Within PET-OMAD-S (machine-learned potential), InGa5Al2As8 (R3m, No. 160) is found to have a formation energy per atom of -0.31 eV/atom.

TaNiGe (Pnma, No. 62) was studied in vdW-DF-cx (remark: doubtful: it includes the strain energy of another functional's geometry), where its formation energy per atom equals -0.43 eV/atom.

TaNiCuAl (F-43m, No. 216) was studied in r2SCAN, where its formation energy per atom equals -0.28 eV/atom.

Within LAK, ZrW3B4 (Pmm2, No. 25) (remark: doubtful: it includes the strain energy of another functional's geometry) is found to have a formation energy per atom of -0.44 eV/atom.

Within r2SCAN+rVV10, Zr2As (P4/nmm, No. 129) is found to have a formation energy per atom of -1.02 eV/atom.

Ca2C4N4Se3S (P1) was studied in MACE-MPA-0+D3(BJ) (machine-learned potential), where its formation energy per atom equals -0.42 eV/atom.

Within r2SCAN+rVV10, Sn2PtS6 (P-31m, No. 162) is found to have a formation energy per atom of -0.60 eV/atom.

ZrGaTl2 (I4/mmm, No. 139) was studied in LDA, where its formation energy per atom equals -0.18 eV/atom.

Within LDA, CsK3H4O4 (P1, No. 1) (remark: doubtful: it includes the strain energy of another functional's geometry) is found to have a formation energy per atom of -1.56 eV/atom.

Ba3SrAu2O4I2 (Cm, No. 8) was studied in r2SCAN, where its formation energy per atom equals -2.13 eV/atom.

Ti4PN2S (P-6m2, No. 187) was studied in MACE-MPA-0 (machine-learned potential), where its formation energy per atom equals -1.51 eV/atom.

ZrTiPtS6 (P3m1, No. 156) was studied in PBEsol (remark: doubtful: it includes the strain energy of another functional's geometry), where its formation energy per atom equals -1.16 eV/atom.